| Crystal | Space group | Method | Result |
|---|---|---|---|
| tetragonal PrCoGe | P4/nmm | r²SCAN | B_0 73 GPa |
| rhombohedral Ca3SnO (20-25) surface | R-3m | r²SCAN | surface formation energy 1.00 J/m^2 |